GGA-PBEsol run on half-Heusler MgLiAs, at 5 GPa (remark: without LO-TO splitting) finished: top optical phonon = 365 cm-1